First-principles data

formula & symmetry & functional & electron effective mass at 23° from the normal to the ab plane [mₑ] & conduction-band effective mass normal to that direction [mₑ] \\
\hline
FrZnBr3 & C2/m & r2SCAN+rVV10 & 0.38 & 0.33 \\